Crystal & Space group & Case & Theory & Remark & Calculated band gap [eV] \\
\hline
CoFe₂Mn₃ & P2/m & biaxially strained by -1% in the (010) plane & r2SCAN & doubtful & 0.00 \\